First-principles data

Formula & System & Functional & Remark & Thermochemical threshold E_th(0 K) [eV] \\
\hline
dissociative electron ionisation of an isolated Bi(SH)2 molecule into Bi(SH)⁺, neutral SH and 2 outgoing electrons & - & PBE0-D3(BJ)//ωB97X-D3(BJ) & not checked against measurements & 9.83 \\
gas-phase dissociative ionization e⁻ + Y(tBu)Cl2 → YCl2⁺ + tBu + 2 e⁻ & - & r2SCAN-D4//ωB97X-D3(BJ) & not checked against measurements & 8.84 \\
O-loss channel forming GeH⁻ in DEA to gaseous Ge(O)H & - & ωB97M-V//ωB97X-D3(BJ) & not checked against measurements & 3.36 \\
gas-phase dissociative electron attachment e⁻ + BMe2(NMe3) → BMe(NMe3) + CH3⁻ & - & B2GP-PLYP-D3(BJ)//ωB97X-D3(BJ) & not checked against measurements & 3.73 \\
dissociative electron ionisation of an isolated BF(OH)2 molecule into BF(OH)⁺, neutral OH and 2 outgoing electrons & - & r2SCAN-D4//ωB97X-D3(BJ) & not checked against measurements & 13.86 \\
gas-phase electron-impact dissociative ionization Co(CO)(NO)(OH2) + e⁻ → NO⁺ + Co(CO)(OH2) + 2e⁻ & - & PBE0-D3(BJ)//ωB97X-D3(BJ) & not checked against measurements & 11.40 \\
gas-phase dissociative ionization e⁻ + Ru(CO)4(PMe3) → Ru(CO)4⁺ + PMe3 + 2 e⁻ & - & PBE0-D3(BJ)//ωB97X-D3(BJ) & not checked against measurements & 9.50 \\
the gas-phase dissociative electron attachment e⁻ + Mo(iPrCp)2H2 → Mo(iPrCp)H2 + iPrCp⁻ & - & PBE0-D3(BJ)//ωB97X-D3(BJ) & not checked against measurements & 3.25 \\
fragmentation of an isolated PtO(OH)2 molecule into PtO(OH)⁻ and OH upon electron attachment & - & CCSD(T)//ωB97X-D3(BJ) & not checked against measurements; some of this molecule's thresholds have a large triples correction & -0.52 \\
the gas-phase dissociative electron attachment e⁻ + WPhCl5 → WCl5 + Ph⁻ & - & ωB97M-V//ωB97X-D3(BJ) & not checked against measurements; far from the other functionals & 0.14 \\
gas-phase dissociative electron attachment e⁻ + PtMe2(cod) → PtMe(cod) + CH3⁻ & cod: 1,5-cyclooctadiene & B2GP-PLYP-D3(BJ)//ωB97X-D3(BJ) & not checked against measurements & 3.12 \\
H-loss channel forming SiBr⁻ in DEA to gaseous SiHBr & - & CCSD(T)//ωB97X-D3(BJ) & not checked against measurements & 1.72 \\